Simulation summary

- BiPTi2 (P63/mmc, hexagonal), (11-20) surface, 3.6 Å thick layer: HSE06 hybrid DFT (remark: doubtful: it includes the strain energy of another functional's geometry) surface energy 1.00 J/m²
- AlMgNi2 (Fm-3m, cubic): PBEsol+DMFT largest lasting moment of a d shell in the paramagnet 0.080 μB, largest instantaneous moment of a d shell 0.917 μB, mass enhancement of the quasiparticles 1.258
- gadolinium oxytelluride (I4/mmm, tetragonal), (101) surface, 3.7 Å thick layer: PBEsol+SOC surface energy 0.81 J/m²
- Al3Ni2Pt (P4/mmm, tetragonal), substitutional Cd impurity at the Al site (14-fold site), 1 out of 12: PET-MAD-S 1.6 (machine-learned potential) substitution energy 1.52 eV
- Fe3Pd5 (P4/mmm, tetragonal), (110) surface, 9.6 Å thick layer: HSEsol work function 4.63 eV
- AgCa2CuLa2Pd2 (Cm, monoclinic): DFT (PBEsol) longitudinal speed of sound in a polycrystal 3.618 km/s, transverse speed of sound in a polycrystal 1.804 km/s, elastic Debye temperature 208.0 K
- YGaN2 (P3121): PET-OMAD-S (machine-learned potential) highest zone-centre vibration of the computed cell 739.7 cm⁻¹
- Co4CuGa5 (P4/mmm, tetragonal), (110) surface, 4.0 Å thick layer: DFT (PBEsol) theoretical band gap 0.00 eV
- TlAlF4 (C2/c), neutral Al vacancy, 24-atom cell: r2SCAN meta-GGA mean outward shift of the defect site's first shell of neighbours 0.772 Å, largest shift of a host atom 1.728 Å
- ordered Zr0.8Ti0.2N (I4/m, tetragonal): r2SCAN meta-GGA lattice constant a 7.154 Å, lattice constant c 4.537 Å, density 6.905 g/cm³, mean distance to the nearest neighbour 2.235 Å, shortest distance between two atoms 2.221 Å
- HgPSb (P3m1, trigonal), (11-20) surface, 7.7 Å thick layer: PBEsol+D3 ionization potential 4.46 eV
- Au2In2Pd3Sn (R3m, rhombohedral), (11-20) surface, 8.8 Å thick layer: GAM (remark: doubtful: the cells may differ in a second way, such as a distortion that only some of them made, so their differences needn't come from the stated change) density of states within about 0.2 eV of the Fermi level 0.422 states/eV per atom